Crystal & Symmetry & Case & Method & Remark & Result & lab value \\
\hline
orthorhombic Mn2FeGe & Ama2 & - & PBEsol & - & total magnetic moment per atom 1.17 μB/atom & - \\
orthorhombic BiPO4 & Cmcm & - & r2SCAN & - & E_form -2.14 eV/atom & BiPO4 (monoclinic, P21/c): formation enthalpy = -1173 kJ/mol \\
monoclinic GaAl5P2Sb4 & Cm & neutral missing antimony atom (V_Sb) (site 2 of 4), 36-atom cell & PBEsol & doubtful & net spin magnetic moment per cell 0.239 μB; largest atomic spin magnetic moment 0.015 μB & - \\
triclinic ScInGeSiO7 & P1 & - & PBEsol & - & mass density 4.594 g/cc; average nearest-neighbor distance ⟨dNN⟩ 1.759 angstrom; lattice constant a 4.832 angstrom; unit-cell parameter b 5.443 angstrom; unit-cell parameter c 5.448 angstrom; mean Sc–neighbor distance (6 nearest neighbors) 2.116 angstrom & - \\
rhombohedral Na3AgO & R-3m & - & PBE & - & computed maximum bandgap in the neighbourhood of the Fermi energy 0.244 eV; computed E_gap (HOMO-LUMO) 0.244 eV & - \\
WSTe & R3m & sheet, 1 layer & MACE-MPA-0+D3(BJ) (machine-learned potential) & - & E_form -0.32 eV/atom & - \\
3C-SiC & F-43m & (110) surface, 7.7 Å film, hydrogen-capped & HSE06@PBE & - & computed minimum direct energy gap 3.144 eV & bulk SiC (3C, F-43m): smallest direct gap = 6.0 eV (298 K) \\
tetragonal Rb2PdHgI6 & I4/mmm & - & PET-OMat-S (machine-learned potential) & - & E_form -0.86 eV/atom & - \\